Computed values

[GGA-PBEsol] CaCo₂Sn₂ (space group I4/mmm): frequency of the lowest Γ-point optical mode (negative values denote imaginary frequencies) = 81.91 cm^-1
[r2SCAN+rVV10] RbCl₂ (space group I4/mmm), sulfur at the chlorine position (S_Cl) (6-fold site), 1/20 substitution (remark: doubtful): calculated largest Eg near the Fermi energy = 1.186 eV
[GGA-PBEsol] InNiGe (1 1 0) surface (space group F-43m), film thickness 6.3 Å: WF = 4.5 eV
[GGA-PBEsol] Ni₂AuSe₃ (space group P-3m1), platinum at the nickel position (Pt_Ni) (6-fold site), 1/12 substitution: substitutional energy = 0.0 eV
[HSE06 hybrid DFT] Li₂BaMg₂Si₂ (space group R-3m), cadmium at the lithium position (Cd_Li), 1/14 substitution: DOS within ~0.4 eV of EF = 0.117 states/eV per atom
[GGA-PBEsol] Zr₂PdAu₃ (space group P4mm): DOS within ~0.4 eV of EF = 0.419 states/eV per atom
[GGA-PBEsol] Ti₂Pt₂Cu₂InAl (space group P-4m2), neutral missing copper atom (v_Cu), 32-atom supercell, referenced to the pure elements: E_form = 0.2 eV
[r2SCAN meta-GGA] Zr₂TiTe₆, 2D form: unit-cell parameter a = 3.949 Å, b lattice parameter = 20.51 Å, geometric thickness (center to center of the outermost atoms) = 3.589 Å
[GGA-PBEsol] MgCu₂SiSTe₃ (space group Cm): atomic volume = 25 A^3/atom
[GGA-PBEsol] Hf₅TiC₂N₄ (space group P-3m1): DOS within ~0.4 eV of EF = 0.260 states/eV per atom
[EV93] Al2GeS (space group I-42d), (110) surface, 3.9 Å film: IP = 4.9 eV
[r2SCAN meta-GGA] RhPt₃ (space group Pm-3m), palladium at the platinum position (Pd_Pt), with 16.7% palladium: unit-cell parameter a = 3.900 Å, average distance from the dopant site to its 12 nearest neighbors = 2.758 Å, change in cell volume per atom = -0.447 %